Compound; Space group; Theory; Result
Ba4Cu3Zn; Pmm2; r2SCAN meta-GGA; mean atomic volume 35.6 Å³/atom
trigonal CsGdW2O8; P-3m1, trigonal; r2SCAN meta-GGA; "modulus of the gadolinium nuclear quadrupole coupling e²Qq/h 223 MHz; highest NQR transition frequency for Gd 112 MHz; principal EFG component V_zz at the W site 3.14 ×10²¹ V/m²; asymmetry parameter η of the W EFG tensor 0.00"
monoclinic Cr2TiS4; C2/m, monoclinic; r2SCAN meta-GGA; "elastic constant C11 134 GPa; elastic constant C12 37.9 GPa; elastic constant C13 53.0 GPa; elastic constant C22 166 GPa; elastic constant C23 48.9 GPa; elastic constant C33 168 GPa"
monoclinic Sc6Te3Se2S; C2/m, monoclinic; HSE06 hybrid DFT; calculated energy gap 0.00 eV
C15H9F5N2O2; P-1; r2SCAN+rVV10; "occupation n_2p per N atom 3.7; occupied N 2p band center relative to the valence band maximum -5.72 eV; occupation n_2p per F atom 5.2; occupied F 2p band center relative to the valence band maximum -6.56 eV"
monoclinic Ba3Sc2(PO4)4; P21/c, monoclinic; r2SCAN meta-GGA; "occupation n_5p per Ba atom 5.9; occupied Ba 5p band center relative to the valence band maximum -10.33 eV; occupation n_3d per Sc atom 1.1; occupied Sc 3d band center relative to the valence band maximum -3.25 eV; occupation n_3p per P atom 1.0; occupied P 3p band center relative to the valence band maximum -4.68 eV"
orthorhombic LiCuZn6; Pmm2, orthorhombic; r2SCAN meta-GGA; "occupation n_3d per Cu atom 9.8; E_F-referenced center of mass of the occupied Cu 3d partial DOS -3.42 eV; occupation n_3d per Zn atom 10; E_F-referenced center of mass of the occupied Zn 3d partial DOS -7.79 eV"
orthorhombic MnPd6Cu5; Cmmm, orthorhombic; r2SCAN meta-GGA; "elastic constant C11 276 GPa; elastic constant C12 70.9 GPa; elastic constant C13 155 GPa; elastic constant C22 275 GPa; elastic constant C23 156 GPa; elastic constant C33 190 GPa"
triclinic C24H40N2O12; P-1, triclinic; r2SCAN+rVV10; "electron density-of-states effective mass 12 m0; CB effective density of states at 300 K 1e+21 cm⁻³; CB1–CB2 separation 1.56 eV; hole eff. mass 6.0 m0; hole density-of-states effective mass 8.5 m0; N_v at 300 K 6.2e+20 cm⁻³"
monoclinic C8H2O3Cl2; C2/c, monoclinic; r2SCAN+rVV10; "modulus of the chlorine nuclear quadrupole coupling e²Qq/h 73.0 MHz; highest NQR transition frequency for Cl 36.8 MHz"
trigonal GeSiTe3; P-31m, trigonal; r2SCAN+rVV10; "absorptive part of the interband relative permittivity at 0.5 eV 13; absorptive part of the interband relative permittivity at 0.75 eV 11; absorptive part of the interband relative permittivity at 1 eV 7.7; absorptive part of the interband relative permittivity at 1.25 eV 8.3; absorptive part of the interband relative permittivity at 1.5 eV 6.9; absorptive part of the interband relative permittivity at 2 eV 7.7"
cubic VAl12; Im-3, cubic; r2SCAN meta-GGA; "principal EFG component V_zz at the V site 0.00 ×10²¹ V/m²; principal EFG component V_zz at the Al site -1.60 ×10²¹ V/m²; asymmetry parameter η of the Al EFG tensor 0.56; modulus of the aluminum nuclear quadrupole coupling e²Qq/h 5.66 MHz; highest NQR transition frequency for Al 1.61 MHz"